Q: What does DFT-LDA give for TiAl (space group R-3m)?
A: The density of states within about 0.2 eV of the Fermi energy is 1.121 states/eV per atom.

Q: What does DFT (PBEsol) give for LiAgCO3 (space group P1) (P1 order with 67% unlike pairs)?
A: The enthalpy of formation is -1.34 eV per atom.

Q: What does rigid-ion Morse (force field) give for GeSi3O8 (space group P321) (P321 order with 12% unlike pairs)?
A: The average volume per atom is 17.5 Å^3/atom.

Q: What does DFT (PBE) give for Fe6 Ge4 Si2 Tm1 (space group Cmcm)?
A: The enthalpy of formation is -0.31 eV per atom.